Calculated properties

Crystal, Symmetry, System, Functional, Remark, Result
hexagonal La₂O₃, -, "Zr(La)–N(O) complex, charge +1, spin 1/2, on the O site with 6 La at a mean 2.73 Å, about C1 symmetry, nucleus: O with 1 Zr at 2.13 Å and 3 La at 2.46 to 2.58 Å, 2.65 Å from the atom with the most spin", PBEsol on HSE06 geometries, this charge is never the stable one, isotropic ¹⁷O hyperfine constant A_iso -17.0 MHz; A_dip(¹⁷O) (A∥ = A_iso + 2A_dip) -16.3 MHz; eQV_zz/h at the ¹⁷O nucleus -1.51 MHz; Voronoi atomic spin population ρ 0.106 electrons
galena (PbS), Fm-3m, Cl on S's site, DD-RSH-CAM, a further charge may be stable; this method missed its lab check, most positive stable charge state 1 e; lowest stable charge state q 0.00 e
gas-phase dissociative ionization e⁻ + Hnacnac → CH3NC(CH3)CHC(CH3)NH + CH3⁺ + 2 e⁻, -, "parent molecule: N,N'-dimethyl-2,4-pentanediimine (enamine)", CCSD(T)//ωB97X-D3(BJ), -, thermodynamic threshold (T = 0 K) 12.88 eV
interstitial C atom close to the interface between Al₂O₃ and 4H-SiC(0001), -, "3.6 Å into the 4H-SiC from interface 2, the C face, (000-1), of 4H-SiC against Al2O3, bonded to 1 C + 3 Si at charge +2, bonded to 1 C + 3 Si at charge -2", HISS, one site in one model; includes a wider rearrangement of the stack; not converged with the cell's size; the same calculation in HSE06 missed its lab check, "Hubbard U of the defect level, U_eff, with q = +1 as the middle charge state -0.45 eV; Hubbard U of the defect level, U_eff, with q = 0 as the middle charge state 1.08 eV; Hubbard U of the defect level, U_eff, with q = -1 as the middle charge state 0.65 eV"
"SiF₃-SiH₂F + HO₂⁻ reaction in water (Si–Si bond oxidation, silicon cluster model)", -, "stepwise oxidative pathway, 1 M etchant, 3 added explicit waters", ωB97M-V/SMD//B3LYP-D4, this method missed its lab check, ΔE_elec of the product complex vs. separated reactants -727.5 kJ/mol
the aqueous cleavage of the Ge-Ge bond of Ge(GeH3)(OH)2-GeH3 (a cluster model of germanium) by F⁻, -, "1 further explicit water, etchant at 1 mol/L, associative path", ωB97M-V/C-PCM//B3LYP-D4, "this method missed its lab check; with so few waters the separated reactants lie too high, so the etchant seems too reactive", "Gibbs free energy of association of the separated reactants into the reactant complex at 25 °C -7.9 kJ/mol; G(TS1) − G(separated reactants) for Ge–F formation at 25 °C 11.2 kJ/mol; relative free energy ΔG of the adduct IM1 at 25 °C (separated reactants taken as zero) -0.4 kJ/mol; Gibbs free energy of TS2 (Ge–Ge bond cleavage) relative to the separated reactants at 25 °C 51.2 kJ/mol; second-intermediate free energy referenced to the free reactants (bond broken, entering group bonded to the centre, 25 °C) 47.2 kJ/mol; ΔG(TS3, H transfer) vs. separated reactants at 25 °C 70.6 kJ/mol"
gallium monophosphide, -, "technetium incorporated on the gallium sublattice, charge -1, spin 1/2, about C3v symmetry, nucleus: Ga with 4 P at 2.34 to 2.37 Å, 3.93 Å from the atom with the most spin, mean of 3 alike", HSE06, -, Voronoi atomic spin population ρ 0.034 electrons; Ns↑ − Ns↓ in the atom's PAW sphere 0.015 electrons; spin-up minus spin-down p occupation in the atom's PAW sphere 0.014 electrons; d-projected spin magnetization within the atom's PAW sphere 0.004 electrons
β-phase Si₃N₄(0001) at coverages of 6.0 NH₂ nm⁻² and 6.0 NH nm⁻², -, "reaction N-SiHCl2* + NH2 → N-SiCl2* + NH3 (hydrogen abstraction by a radical; following N-H* + SiHCl3 → N-SiHCl2* + HCl; the grafted Si is bonded to one NH of the surface), cell area 1.50 nm²", HSE06-D3(BJ)//r2SCAN+rVV10 with a CCSD(T) cluster correction, not checked against measurements, ΔE_rxn (separated reactants → separated products) -0.74 eV; reaction energy from isolated reactants to adsorbed products (before desorption) -0.98 eV; desorption energy of the gaseous byproduct 0.23 eV
dicobalt hexacarbonyl tert-butylacetylene adsorbed on clean Ti(0001), -, associative (non-dissociative) adsorption at 0.84 nm⁻², r2SCAN+rVV10, "partly dissociated, with a bond stretched by over 18%; may include a change of the slab's magnetic state; the slab's magnetism is unchecked; the slab's magnetism is probably much exaggerated; at best metastable, as a reacted form is lower in r2SCAN+rVV10", "surface deformation energy 1.41 eV; E(adsorbate in adsorbed geometry) − E(relaxed free adsorbate) 14.92 eV; interaction term of the adsorption energy, with adsorbate and surface in their deformed geometries -30.13 eV; nonlocal dispersion contribution to the adsorption energy -1.34 eV"
amorphous Al2O3 between TiN(001) electrodes, -, added O atom (bonded to 2 Al at 1.86 to 1.91 Å and 1 Ti at 1.97 Å; 1.9 Å into the amorphous Al2O3 from the electrode's outer plane) at interstitial O (1.9 Å into the amorphous Al2O3 from the electrode's outer plane) in a stack, PBEsol ΔSCF on r2SCAN geometries, "atoms' shifts narrowly missed their lab check; one small model of the interface; the stack has a lower, rebuilt form; includes a wider rearrangement of the stack; the shift's zero is unsure by a few tenths of an eV", "ΔEB(O 1s) relative to the mean EB 3 to 5.5 Å from the metal in amorphous Al₂O₃ without the defect -1.98 eV; initial-state part of the O 1s XPS chemical shift, measured from the mean line position 3–5.5 Å away from the metal in amorphous Al₂O₃ with the defect absent -0.90 eV; O 1s core-level shift due to final-state effects, taking as reference the mean line 3 to 5.5 Å from the metal in the defect-free amorphous Al₂O₃ layer -1.08 eV"
wurtzite GaN, "P6₃mc, hexagonal", "S(N)–Mn(Ga) complex, charge 0, Cs symmetry, local vibrational mode: the 2nd highest of 3, in a phonon gap", r²SCAN, "its lab check passed, but had no case like this", isotopic shift of the harmonic frequency on replacing the defect's ³²S with ³⁴S -9.2 cm⁻¹
gas-phase dissociative ionization e⁻ + ScH(NMe2)2 → Sc(NMe2)2⁺ + H + 2 e⁻, -, -, r2SCAN-D4//ωB97X-D3(BJ), not checked against measurements, thermodynamic threshold (T = 0 K) 8.31 eV
the reaction C2H6* → 2 CH3* on Al/Cu-terminated η2-CuAl(001) (axes b < c < a), -, -, RPBE//rev-vdW-DF2, not checked against measurements, reaction energy with each species adsorbed separately -0.38 eV
bare InN(10-10) surface, -, "reaction AlCH3(g) → AlCH3* (adsorption of a growth species), 1.61 nm² supercell", HSE06-D3(BJ)//r2SCAN+rVV10, not checked against measurements, adsorption energy E(surface + adsorbate) − E(surface) − E(free adsorbate) -4.02 eV
gaseous Be(OH)2, -, name: dihydroxoberyllium, binary-encounter-Bethe (BEB) theory on G0W0 levels//ωB97X-D3(BJ), this method missed its lab check, maximum total ionisation cross section by electron impact 5.67 Å²
interstitial Hf in amorphous W₆₄B₂₀N₁₆, -, "largest interstitial voids as initial sites, relaxed, arithmetic mean over sites", r²SCAN, a learned potential made the glass, QB(Hf) at the TS of the lowest-Ea hop 1.71 e; VB(Hf) at the TS of the lowest-Ea hop 12.6 Å³; local moment on the Hf atom at the top of the lowest migration barrier 0 μB; nearest-neighbor distance of Hf at the saddle point of the lowest-barrier hop 2.08 Å